Crystal, Symmetry, System, Theory, Remark, ΔH relative to P4/nmm [meV atom⁻¹]
Hg2STe, P4/mmm, at 3 GPa, PW91, doubtful: it includes the strain energy of another functional's geometry, 34.12